Within HSEsol, Al<sub>4</sub>AsS<sub>3</sub> in I4/mmm, tetragonal (uniaxial strain ε = +1.2% along [001]) is found to have a lowest optical phonon at the zone centre (negative if imaginary) of 54.84 cm⁻¹.

Within optB88-vdW, tetradymite-type Sb<sub>2</sub>SeTe<sub>2</sub> in R-3m, rhombohedral is found to have a lowest optical phonon at the zone centre (negative if imaginary) of 44.16 cm⁻¹.

1T-HfS<sub>2</sub> (+0.5% biaxial strain parallel to (0001)) was studied in r2SCAN+D3(BJ), where its lowest optical phonon at the zone centre (negative if imaginary) equals 158.1 cm⁻¹.

Within PET-MAD-S 1.6 (machine-learned potential), Mg2Sn2P3As in C2 is found to have a lowest optical phonon at the zone centre (negative if imaginary) of 81.73 cm⁻¹.